{"formula": "wurtzite AlN", "case": "germanium–nitrogen defect pair (Ge_Al–N_i), charge -1, spin 1/2, about Cs symmetry, nucleus: Al with 4 N at 1.87 to 1.89 Å, 4.94 Å from the atom with the most spin, mean of 2 alike", "xc": "PBEsol on HSE06 geometries", "remark": "this charge is never the stable one; the isotropic part lacks core polarization", "a_iso(²⁷Al) [MHz]": 17.8, "axial part b of the aluminum-27 hyperfine interaction (A∥ = A_iso + 2b) [MHz]": 0.72}